SrMgPd5P2 (P4/mmm), As substituting for P, 1 in 8 | DFT (PBEsol) | density of electronic states g(E) within roughly 0.4 eV on either side of the Fermi level: 0.348 states/eV per atom
cubic Pd3Te4 (Fd-3m), Te-site S, 3.12% S-doped | vdW-DF3-opt1 | density of electronic states g(E) within roughly 0.4 eV on either side of the Fermi level: 0.557 states/eV per atom
monoclinic Zn4Mg7Ca3 (C2/m), Mg-site In (3-fold site), 1 out of 21 | DFT (r2SCAN) | density of electronic states g(E) within roughly 0.4 eV on either side of the Fermi level: 0.510 states/eV per atom
monoclinic Ag2NiCo5 (Cm), Ag-site Au (next to 2 Ag and 11 Co), 1 out of 6 | DFT (r2SCAN) | density of electronic states g(E) within roughly 0.4 eV on either side of the Fermi level: 0.865 states/eV per atom | electron spin polarization in an energy window around EF: -69.42 % | net spin magnetic moment per cell: 29.95 μ_B | largest on-site spin moment: 1.946 μ_B
orthorhombic Co3Mo4 (Cmmm) | DFT (r2SCAN) | density of electronic states g(E) within roughly 0.4 eV on either side of the Fermi level: 1.017 states/eV per atom
cubic NiCo7 (Fm-3m) | DFT (PBEsol) | density of electronic states g(E) within roughly 0.4 eV on either side of the Fermi level: 1.111 states/eV per atom | electron spin polarization in an energy window around EF: -62.61 % | arithmetic mean of the Voigt and Reuss shear moduli: 106.8 GPa | modulus of elasticity (Hill average): 278.4 GPa | C11: 311.5 GPa | C12: 198.9 GPa
LaOs2B2 (Fddd), neutral B vacancy, 30-atom cell | DFT (PBEsol) | density of electronic states g(E) within roughly 0.4 eV on either side of the Fermi level: 0.484 states/eV per atom
tetragonal MnCr2V (I4/mmm), Mn-site Co, 1 out of 8 | DFT (r2SCAN) (remark: doubtful: the cells may be in different spin or electronic states, so their differences needn't come from the stated change) | density of electronic states g(E) within roughly 0.4 eV on either side of the Fermi level: 0.344 states/eV per atom | electron spin polarization in an energy window around EF: 17.96 % | net spin magnetic moment per cell: 1.206 μ_B | largest on-site spin moment: 3.020 μ_B